When Na4InIr3S8 [R-3m] is calculated with DFT (r2SCAN), the In 5s orbital occupancy per atom is 1.0, the centroid of the occupied In 5s PDOS (E_VBM = 0) is -6.14 eV, the In 5p orbital occupancy per atom is 1.6, the Ir 5d orbital occupancy per atom is 7.6, the centroid of the occupied Ir 5d PDOS (E_VBM = 0) is -2.43 eV and the S 3p orbital occupancy per atom is 4.7.
We ran r2SCAN+rVV10 on Cs2KNaTe2 [Ibam] and found that its minimum sodium–tellurium bond distance d_min is 3.19 Å, its minimum potassium–tellurium bond distance d_min is 3.40 Å and its minimum cesium–tellurium bond distance d_min is 3.81 Å.
When Y2Mn3Ge4 [Cmce] is calculated with DFT (r2SCAN), the Ge 4p orbital occupancy per atom is 3.2 and the occupied Ge 4p band center relative to the Fermi level is -2.95 eV.
We ran r2SCAN+rVV10 on ordered Ba1.5Sr1.5SbN [P6_3/mmc] and found that its effective mass of conduction electrons within the a–b plane is 0.61 m_0 and its electron effective mass along the c axis is 0.41 m_0.
We ran r2SCAN+rVV10 on TbBiBr6 [C2] and found that its mean Bader charge on terbium atoms is 2.02 e, its mean Bader charge on bismuth atoms is 1.52 e and its mean Bader charge on bromine atoms is -0.59 e.
When CsCaDyCl6 [P312] is calculated with hybrid DFT (HSE06) (remark: 4f levels left out), the calculated Eg is 7.00 eV.
We ran DFT (r2SCAN) on Nb2PdPt9 [P4/mmm] and found that its Pd NQCC (absolute value) is 33.8 MHz and its highest nuclear quadrupole resonance frequency of palladium is 10.1 MHz.
When PbInPuCl6 [P-31c] is calculated with r2SCAN+rVV10 shifted to the HSE06 gap, the ordinary index no at 589 nm (E ⊥ c) is 1.88 and the index of refraction for c-polarized light (589 nm) is 1.83.
We ran DFT (r2SCAN) on Ba2AlRuO6 [R-3m] and found that its O 2p orbital occupancy per atom is 5.1 and its centroid of the occupied O 2p PDOS (E_VBM = 0) is -2.66 eV.
When K2YbMgP2 [P-4m2] is calculated with r2SCAN+rVV10, the cell volume per atom is 27.1 Å3/atom.
When BaCa2GeBr8 [P2/m] is calculated with r2SCAN+rVV10, the calculated direct band gap is 3.40 eV.
We ran r2SCAN+U on CuMg14ZnO16 [Pmmm] and found that its Zn NQCC (absolute value) is 9.46 MHz and its highest nuclear quadrupole resonance frequency of zinc is 2.82 MHz.